Calculated properties

Compound & Space group & Theory & Spin-orbit-induced spin splitting in the valence band [meV] & Valence-band spin-splitting strength α$_v$ [eV Å] & SOC-induced conduction-band spin splitting [meV] & CB spin-splitting coefficient α [eV Å] \\
\hline
Ca2AlO3Br & P4/nmm & r2SCAN with spin–orbit coupling & 0.00 & 0.00 & 0.00 & 0.00 \\